Simulation summary

According to r2SCAN+rVV10, an antipolar o-ZrO2 (011) film (Pbca, freestanding, 5 cation layers thick) (bare slab, Miller indices for a 10.1 × 5.3 × 5.1 Å cell) (remark: not checked against measurements) has a ⟨d_bond⟩ in cation layer 1 from the surface (both faces averaged) of 2.065 Å, a ⟨d_bond⟩ in cation layer 2 from the surface (both faces averaged) of 2.140 Å and a ⟨d_bond⟩ in cation layer 3 from the surface (both faces averaged) of 2.155 Å. At the r2SCAN+rVV10 level, a free-standing Hf0.5Zr0.5O2 slab (parent phase: monoclinic P21/c, orientation: (-101), cation layers: 8) (Hf and Zr planes interleaved one by one, at the film's relaxed in-plane lattice constants, as-cut reference areas, both faces bare) (remark: not checked against measurements) shows a ⟨d_bond⟩ in cation layer 1 from the surface (both faces averaged) of 2.037 Å, a ⟨d_bond⟩ in cation layer 2 from the surface (both faces averaged) of 2.134 Å, a ⟨d_bond⟩ in cation layer 3 from the surface (both faces averaged) of 2.156 Å and a ⟨d_bond⟩ in cation layer 4 from the surface (both faces averaged) of 2.136 Å. According to r2SCAN+rVV10, a freestanding HfO2 membrane with (111) faces and 5 cation layers, derived from the polar oIII polymorph (Pca2_1) (biaxially strained by -1.5%, positive and negative faces capped with OH⁻ and H⁺ respectively, 1 of each per 44 Å² cell, polar axis [001]) (remark: not checked against measurements) has a mean nearest-neighbor cation–anion distance in cation layer 1 from the polarization's positive face of 2.125 Å, a mean nearest-neighbor cation–anion distance in cation layer 2 from the polarization's positive face of 2.120 Å, a mean nearest-neighbor cation–anion distance in cation layer 3 from the polarization's positive face of 2.120 Å, a mean nearest-neighbor cation–anion distance in cation layer 4 from the polarization's positive face of 2.120 Å and a mean nearest-neighbor cation–anion distance in cation layer 5 from the polarization's positive face of 2.099 Å.